DFT results

lithium aluminate in P-4m2 (element: Li) was studied in r²SCAN, harmonic, where its square root of the one-axis MSD of lithium atoms at 298 K calculated with the r²SCAN functional equals 0.094 Å. Within r²SCAN, harmonic, the lithium calcium nitride LiCaN in Pna2_1 (element: Li) is found to have a square root of the one-axis MSD of lithium atoms at 298 K calculated with the r²SCAN functional of 0.123 Å.